Calculated properties

Calculations on Sr5Mg4In4 in I4/m with r2SCAN meta-GGA yield an electronic density of states at the Fermi level N(EF) of 0.67 per eV per atom.

Calculations on SrLa2Mg in P4mm with r2SCAN meta-GGA yield an electronic density of states at the Fermi level N(EF) of 1.04 per eV per atom.

With r2SCAN meta-GGA, we obtain for MgHfPdIn intermetallic in F-43m, No. 216 an electronic density of states at the Fermi level N(EF) of 0.38 per eV per atom.

Calculations on CaPtAgGa₂ intermetallic in P4/nmm, No. 129 with r2SCAN meta-GGA yield an electronic density of states at the Fermi level N(EF) of 0.48 per eV per atom.

With r2SCAN meta-GGA, we obtain for Y₂Ag₃In intermetallic in Fmmm, No. 69 an electronic density of states at the Fermi level N(EF) of 0.61 per eV per atom.

With r2SCAN meta-GGA, we obtain for Fe₂Pt intermetallic in Immm, No. 71 an electronic density of states at the Fermi level N(EF) of 0.55 per eV per atom.

Calculations on Mg₄Ir₃Zn intermetallic in I4/mmm, No. 139 with r2SCAN meta-GGA yield an electronic density of states at the Fermi level N(EF) of 0.25 per eV per atom.

With r2SCAN+rVV10, we obtain for tsumoite (BiTe) an electronic density of states at the Fermi level N(EF) of 0.021 per eV per atom.